Computed values

- HfZr₂SiO₈ in I4̄2m, No. 121, at 20 GPa: MACE-MPA-0 (machine-learned potential) volume 10.2 Å³/atom
- HfZrMoRh in P4mm, No. 99: HSE06 volume 17.8 Å³/atom
- AgAl₂O₃I in Cm, No. 8: optB88-vdW volume 16.2 Å³/atom
- CdZnSn2As4 in I-4, at 1.5 GPa: WC volume 25.8 Å³/atom